First-principles data

| Compound | Case | Method | Remark | Result |
|---|---|---|---|---|
| Si0.5Ge0.5(100)-(2×1), with one Cl on each dimer atom | etch step H(g) → H (on the site's neighbour Si), with none of the surface's bonds parted (the first reaction of H• near the Si-Si back bond of (*Si)2SiCl2; once the site has reacted with 1 Cl2), near the site: one Si that starts bonded to Si at 2.33, Si at 2.35, Si at 2.35 and Ge at 2.41 Å, 1.22 nm² cell | r2SCAN+rVV10 | includes the strain of a crowded layer; one random arrangement of the alloy; the saddle may be that of another motion | Si-H distance at the transition state (a bond that the reaction forms) 3.95 Å |
| bare Cu(111) surface | reaction SiHMe3 → SiMe3* + H* (dissociative adsorption), 0.88 nm² slab cell | r2SCAN+rVV10 | - | TS bond length of the Si–H bond that is cleaved 1.82 Å; lower bound on ν_imag at the transition state 203 cm⁻¹ |